Simulation summary

HSE06 predicts that Hf3ZrSn2 in P-4m2 (-1.5% biaxial strain in the (001) plane) has a min. optical phonon freq. at Γ (imag. as negative) of 66.85 1/cm. PBEsol gives GeSi4 in I-4m2 a min. optical phonon freq. at Γ (imag. as negative) of 81.63 1/cm.